First-principles data

crystal; symmetry; theory; ε′(633 nm); imaginary dielectric function ε2(633 nm)
Sr2Ir4AlGe3; P-4m2; DFT-r2SCAN; -2.1; 16
Ag5BrCl5; C2/m; DFT-r2SCAN; 2.5; 0.13